First-principles data

We ran DFT-PBEsol on SrSb2HfO6 (R3) and found that its minimum optical phonon frequency ω_min at the Γ point (imaginary modes negative) is 60.57 1/cm, its ⟨ε∞⟩ is 4.304, its polarization-averaged long-wavelength refractive index is 2.075 and its birefringence n∥ − n⊥ relative to the optic axis is -0.092.

When TaNb2Mo2Rh (I4mm) is calculated with DFT (LDA), the average DOS within approximately ±0.4 eV of the Fermi level is 0.711 states/eV per atom.

We ran HSE12 on Hf2Ru6B (Fm-3m) and found that its theoretical energy band gap is 0.00 eV.

When SnGeBi2Te5 (R3m) (+2.4% uniaxial strain along [1-100]) is calculated with r2SCAN0, the theoretical energy band gap is 0.76 eV.

We ran DFT-PBEsol on ordered Mo0.75W0.25N (P-6m2) and found that its average DOS within approximately ±0.4 eV of the Fermi level is 0.526 states/eV per atom.

We ran DFT-HSE06 on scandium orthoarsenate (P21/c) and found that its theoretical minimum vertical band gap is 3.801 eV.

We ran rigid-ion Morse (force field) on ZrSnO4 (I-4m2) (+1.6% biaxial strain in the (001) plane) and found that its E_strain is 9.185 meV per atom and its ⟨σ∥⟩ (tension positive) is 6.544 GPa.

We ran DFT-PBEsol on Zr2AuGa (Cmmm) and found that its VRH Poisson's ratio is 0.346, its polycrystalline longitudinal sound velocity is 4.394 km s⁻¹, its transverse sound velocity vt of the polycrystalline aggregate is 2.133 km s⁻¹ and its elastic-constant Debye temperature TD is 269.3 K.

We ran r2SCAN+D3(BJ) on BiSbSTe2 (P2/m) and found that its E_f is -0.29 eV/atom.

We ran DFT (LDA) on AgCuHgGeSe4 (I-4) (-0.5% biaxial strain in the (100) plane) and found that its mean atomic volume is 24.1 Å^3/atom.

We ran MACE-MPA-0 (machine-learned potential) on RbInSe (Cmcm) (+2% uniaxial strain along [010]) and found that its minimum optical phonon frequency ω_min at the Γ point (imaginary modes negative) is 39.68 1/cm.

When Ba3Hf2ZrO9 (P-3m1) is calculated with DFT-PBEsol, the compression modulus is 167 GPa.

When RhPt3Zn4 (P4/mmm) is calculated with HSEsol, the average DOS within approximately ±0.2 eV of the Fermi level is 0.130 states/eV per atom.

When bismuth selenide iodide (P63mc) is calculated with PET-OMAD-S+D3(BJ) (machine-learned potential), the Voigt–Reuss–Hill shear modulus is 14.38 GPa, the Young's modulus E in the Hill approximation is 36.94 GPa, the elastic tensor component C11 is 49.09 GPa, the elastic tensor component C12 is 21.77 GPa, the elastic tensor component C13 is 18.89 GPa and the elastic tensor component C33 is 41.67 GPa.

We ran HSEsol on ordered Sc0.5Al0.5N (Pmn21) and found that its theoretical minimum vertical band gap is 3.730 eV.

We ran mTASK on LaYCo (Immm) and found that its average DOS within approximately ±0.2 eV of the Fermi level is 0.683 states/eV per atom.